Calculated properties

[a learned potential (on structures that it relaxed and DFT didn't)] rhombohedral LaAlO3 [R-3c], ion: H, by: interstitial, directions: 3: E_m (H_i, 3D, MLIP) = 0.31 eV
[a learned potential (on structures that it relaxed and DFT didn't)] trigonal BaZnO2 (barium zincate) [#152], ion: H, by: interstitial, directions: 3: E_m (H_i, 3D, MLIP) = 0.57 eV
[a learned potential (on structures that it relaxed and DFT didn't)] tetragonal CrO5P [#85], ion: H, by: interstitial, directions: 3: E_m (H_i, 3D, MLIP) = 0.22 eV
[a learned potential (on structures that it relaxed and DFT didn't)] SrCaMn2O6 [Pmn21], ion: H, by: interstitial, directions: 3: E_m (H_i, 3D, MLIP) = 0.61 eV